Simulation summary

Formula, Space group, Functional, Remark, Alloy formation enthalpy from the Cmme parent compounds GeSi3 and CSi3 [meV/atom]
orthorhombic GeCSi6, Cmm2, HSE06, doubtful: it includes the strain energy of another functional's geometry, -98.36